crystal, symmetry, case, method, remark, lattice thermal conductivity κ_L at 300 K for a boundary mean free path of 20 nm [W/(m K)], lattice thermal conductivity κ_L at 300 K for a boundary mean free path of 100 nm [W/(m K)], lattice thermal conductivity κ_L at 300 K for a boundary mean free path of 1000 nm [W/(m K)]
4H-SiC, P6_3mc, "substitutional Fe on the C site (Fe_C), 4H, C k site, neutral charge state, off-site Fe (interstitial–vacancy-like), defect concentration 1×10²⁰ cm⁻³, directionally averaged", HSE06 (partly with r²SCAN force constants) + T-matrix and Boltzmann transport, "the same calculation in r2SCAN missed its lab check; from a small supercell, whose images affect the defect strongly", 22.7, 43.2, 71.0